First-principles data

formula, case, theory, remark, result
Ir_5 cluster on the clean Ti-terminated TiN(111) surface, "lowest-energy geometry found, no chemical reaction with the support", DFT-PBEsol, "the same calculation in r2SCAN+rVV10 missed its lab check; includes a change of the slab's own moment; a larger cell may hold a lower, longer shape; the program warned about an electronic state; the slab's magnetism may be an artefact", "island binding energy per atom with respect to well-separated adatoms (> 0 if bound) 0.05 eV; adatom detachment energy (one atom, final state an isolated adatom) 0.06 eV"
"supported Rh5 cluster on CH3-modified SiO2(101) (α-cristobalite phase, Si-CH3 density 4.9 nm⁻²)", "lowest-energy geometry found, no chemical reaction with the support", DFT-PBEsol, the same calculation in r2SCAN+rVV10 missed its lab check; an atom lies within the surface; rests on an intact structure that is metastable against reacting with the surface, "island binding energy per atom with respect to well-separated adatoms (> 0 if bound) 1.30 eV; adatom detachment energy (one atom, final state an isolated adatom) 1.70 eV"
"a 6-atom Mg cluster on Si(111), with one H on each top Si atom", "lowest form found, unreacted with the surface", rev-vdW-DF2, "the same calculation in r2SCAN+rVV10 missed its lab check; a larger cell may hold a lower, longer shape", island binding energy per atom with respect to well-separated adatoms (> 0 if bound) 0.29 eV; energy per metal atom referenced to the bulk phase of the metal 0.94 eV; mean adsorption energy per atom relative to free atoms (positive = exothermic) 0.43 eV; ΔE of fission into supported clusters of size 3 and 3 0.77 eV
cluster of 6 Mo atoms on a 1L h-BN sheet, "lowest-energy geometry found, no chemical reaction with the support", r2SCAN+rVV10, this method missed its lab check, "island binding energy per atom with respect to well-separated adatoms (> 0 if bound) 2.65 eV; adatom detachment energy (one atom, final state an isolated adatom) 4.35 eV; energy per metal atom referenced to the bulk phase of the metal 3.09 eV; mean adsorption energy per atom relative to free atoms (positive = exothermic) 2.90 eV; ΔE of fission into supported clusters of size 4 and 2 5.07 eV; ΔE of fission into supported clusters of size 3 and 3 5.85 eV"